Task: estimate the r2SCAN result for Pca2₁ ZrO2 with 18.8% Ho on cation sites, compensated by vacancies on 4.69% of O sites (at zero stress, single quasirandom Zr26Ho6O61 supercell without domain walls, tensor axes: 1 long axis, 3 along P (P = 0 in fluorite)) (remark: not checked against measurements; the polar phase is strongly distorted; a more distorted form of the stress-free polar phase is lower).
Answer: piezoelectric constant d33 -0.1 pm/V, piezoelectric constant d31 2.8 pm/V, piezoelectric constant d32 -1.7 pm/V, piezoelectric constant d15 4.6 pm/V, piezoelectric constant d24 13.5 pm/V and piezoelectric constant d33,f of a clamped film (along c) 0.00 pm/V

Q: What does LDA give for HfO2:N,H in the polar Pca21 orthorhombic phase, 3.12% N and 3.12% H anion-site substitution (unstressed Hf32O60N2H2 supercell, single-domain, long axis labelled 1, positive 3 along the polarization relative to the fluorite parent phase) (remark: not checked against measurements)?
A: The piezoelectric constant d33 is -1.7 pm/V, the piezoelectric constant d31 is -1.4 pm/V, the piezoelectric constant d32 is -1.9 pm/V, the piezoelectric constant d15 is -1.6 pm/V, the piezoelectric constant d24 is 6.9 pm/V and the piezoelectric constant d33,f of a clamped film (along c) is -2.82 pm/V.

Task: estimate the PBEsol result for polar orthorhombic (Pca21) ZrO2 with Sr on 6.25% of the cation sites and W on 6.25% of the cation sites (stress-free, one quasi-random Zr28Sr2W2O64 cell, single domain, axis 1 the long one and 3 along the polarization as counted from fluorite) (remark: not checked against measurements; uncertain, as one strain is very soft).
Answer: piezoelectric constant d33 -3.4 pm/V, piezoelectric constant d31 -4.6 pm/V, piezoelectric constant d32 -2.5 pm/V, piezoelectric constant d15 -3.8 pm/V and piezoelectric constant d24 11.3 pm/V

Task: estimate the r2SCAN result for polar orthorhombic (Pca21) HfO2 with S on 1.56% of the anion sites (unstressed Hf32O63S supercell, single-domain, long axis labelled 1, positive 3 along the polarization relative to the fluorite parent phase) (remark: not checked against measurements).
Answer: piezoelectric constant d33 -2.0 pm/V, piezoelectric constant d31 -3.5 pm/V, piezoelectric constant d32 -1.8 pm/V, piezoelectric constant d15 -3.2 pm/V, piezoelectric constant d24 7.1 pm/V and piezoelectric constant d33,f of a clamped film (along c) -3.55 pm/V

Task: estimate the r²SCAN+rVV10 result for polar orthorhombic (Pca21) Hf0.5Zr0.5O2 with Al on 6.25% of the cation sites and F on 3.12% of the anion sites (stress-free, one quasi-random Hf15Zr15Al2O62F2 cell, single domain, axis 1 the long one and 3 along the polarization as counted from fluorite) (remark: not checked against measurements).
Answer: piezoelectric constant d33 -1.9 pm/V, piezoelectric constant d31 -4.8 pm/V, piezoelectric constant d32 -2.2 pm/V, piezoelectric constant d15 -4.9 pm/V, piezoelectric constant d24 6.9 pm/V and piezoelectric constant d33,f of a clamped film (along c) -3.90 pm/V

Task: estimate the r2SCAN result for Ca- and Mo-codoped o-ZrO2 (Pca2₁), Ca at 6.25% and Mo at 6.25% of the cation sublattice (at zero stress, single quasirandom Zr28Ca2Mo2O64 supercell without domain walls, tensor axes: 1 long axis, 3 along P (P = 0 in fluorite)) (remark: not checked against measurements; uncertain, as one strain is very soft).
Answer: piezoelectric constant d33 -3.5 pm/V, piezoelectric constant d31 -12.0 pm/V, piezoelectric constant d32 -4.0 pm/V, piezoelectric constant d15 -6.7 pm/V and piezoelectric constant d24 10.2 pm/V

Task: estimate the HSE06 result for wz-Zn0.67Mg0.33O with a cation-site Ca concentration of 16.7% (zero external stress, random alloy modelled by one Zn24Mg16Ca8O48 SQS, no domain walls) (remark: the same calculation in r2SCAN+rVV10 missed its lab check).
Answer: piezoelectric constant d33 26.0 pm/V, piezoelectric constant d31 -10.7 pm/V, piezoelectric constant d15 -8.6 pm/V and piezoelectric constant d33,f of a clamped film (along c) 11.51 pm/V

Q: What does r2SCAN give for polar orthorhombic (Pca21) Hf0.5Zr0.5O2 with Mg on 3.12% of the cation sites and Ta on 6.25% of the cation sites (stress-free, one quasi-random Zr15Hf14Ta2MgO64 cell, single domain, axis 1 the long one and 3 along the polarization as counted from fluorite) (remark: not checked against measurements)?
A: The piezoelectric constant d33 is -1.7 pm/V, the piezoelectric constant d31 is -4.7 pm/V, the piezoelectric constant d32 is -2.2 pm/V, the piezoelectric constant d15 is -3.9 pm/V, the piezoelectric constant d24 is 7.8 pm/V and the piezoelectric constant d33,f of a clamped film (along c) is -3.62 pm/V.

Task: estimate the HSE06 result for Pca2₁ HfO2 with 18.8% Pr on cation sites, compensated by vacancies on 4.69% of O sites (at zero stress, single quasirandom Hf26Pr6O61 supercell without domain walls, tensor axes: 1 long axis, 3 along P (P = 0 in fluorite)) (remark: not checked against measurements; the polar phase is strongly distorted).
Answer: piezoelectric constant d33 -1.1 pm/V, piezoelectric constant d31 -3.2 pm/V, piezoelectric constant d32 -0.3 pm/V, piezoelectric constant d15 0.4 pm/V, piezoelectric constant d24 3.9 pm/V and piezoelectric constant d33,f of a clamped film (along c) -2.18 pm/V

Q: What does LDA give for wurtzite-type Zn0.67Mg0.33O containing Sc at 8.33% of cation sites and charge-balancing cation vacancies at 4.17% of cation sites (zero external stress, random alloy modelled by one Zn26Mg16Sc4O48 SQS, no domain walls) (remark: the same calculation in r2SCAN+rVV10 missed its lab check; uncertain, as one strain is very soft; functionals disagree widely)?
A: The piezoelectric constant d33 is 78.7 pm/V.

Q: What does r2SCAN give for Pca2₁ Hf0.25Zr0.75O2 with 6.25% Sr on cation sites, compensated by vacancies on 3.12% of O sites (at zero stress, single quasirandom Zr23Hf7Sr2O62 supercell without domain walls, tensor axes: 1 long axis, 3 along P (P = 0 in fluorite)) (remark: not checked against measurements)?
A: The piezoelectric constant d33 is -1.9 pm/V, the piezoelectric constant d31 is -2.2 pm/V, the piezoelectric constant d32 is -4.4 pm/V, the piezoelectric constant d15 is -6.2 pm/V, the piezoelectric constant d24 is 6.3 pm/V and the piezoelectric constant d33,f of a clamped film (along c) is -3.98 pm/V.

Task: estimate the r²SCAN+rVV10 result for Pca2₁ Hf0.75Zr0.25O2 with 6.25% Ba on cation sites, compensated by vacancies on 3.12% of O sites (at zero stress, single quasirandom Hf23Zr7Ba2O62 supercell without domain walls, tensor axes: 1 long axis, 3 along P (P = 0 in fluorite)) (remark: not checked against measurements).
Answer: piezoelectric constant d33 -2.7 pm/V, piezoelectric constant d31 -2.0 pm/V, piezoelectric constant d32 -4.0 pm/V, piezoelectric constant d15 -3.6 pm/V, piezoelectric constant d24 5.2 pm/V and piezoelectric constant d33,f of a clamped film (along c) -4.58 pm/V